Calculated properties

- hydroxylated (101) face of α-cristobalite (SiO2) bearing 4.9 Q³ silanols per nm², etch step (*O)3Si(NH2) + HF(g) + H2O(g) → (*O)2SiF(NH2) + *OH + H2O(g) (HF breaking the Si-O back bond, with H2O as the proton's relay), 1.63 nm² cell: r2SCAN+rVV10 (remark: not checked against measurements) co-adsorption energy of the two reactant molecules (negative if bound) -1.36 eV, ΔE (separated reactants → separated products) 0.16 eV, ΔE_rxn (separated reactants → separated products, best site found) -0.49 eV, ΔE (separated reactants → adsorbed products) -0.36 eV